crystal	space group	case	functional	remark	result
AuSnBi	F-43m	-	r²SCAN+SOC	-	formation energy per atom 0.04 eV/atom
MnPt3O6	Cmmm	neutral native oxygen interstitial (O_i), 30-atom cell	r²SCAN+rVV10	not the ground state	total spin moment ms of the cell 15 μ_B; largest local magnetic moment (spin contribution) 4.278 μ_B
LuTaO4	C2/m	sulfur atom occupying an oxygen lattice site (SO) (next to 1 Lu and 2 Ta), 1 in 24	LAK	doubtful: it includes the strain energy of another functional's geometry	ΔE_sub 4.21 eV
Nb5Cu4Si4	I4/m	silver atom occupying a copper lattice site (AgCu), 1 in 12	WC	doubtful: it includes the strain energy of another functional's geometry	ΔE_sub 0.97 eV
ZnAs2	I4122	neutral zinc-on-arsenic antisite defect (ZnAs), 24-atom cell, Zn-rich	HSE06	doubtful: it includes the strain energy of another functional's geometry	formation energy 1.86 eV
HfTi2Zn3 (101) surface	P4/mmm	12.0 Å film	PBEsol	-	γ_surf 2.17 J/m²
ScRhCoSi2	I-4m2	neutral silicon-on-cobalt antisite defect (SiCo), 25-atom cell	WC	-	N(E) within ~0.4 eV of EF 0.513 states/eV per atom
W7Ag	Cmmm	(010) surface, 6.6 Å film	HSE06	-	N(E) within ~0.2 eV of EF 0.634 states/eV per atom